First-principles data

| formula | space group | method | remark | result |
|---|---|---|---|---|
| Mn₂P | P4/nmm | HSE06 hybrid DFT | not the ground state; doubtful | c44 44.89 GPa; Poisson's ratio (Voigt–Reuss–Hill average) 0.220 |
| Y₂Ir₂Cu | Immm | WC | - | calculated E_g 0.0 eV |